First-principles data

r2SCAN gives Mo2AsP (space group Pmc21) an enthalpy of formation of -0.4 eV/atom. vdW-DF2 gives MgPd4Sc2Sn (space group R-3m, #166) (remark: doubtful: it includes the strain energy of another functional's geometry) an enthalpy of formation of -0.7 eV/atom.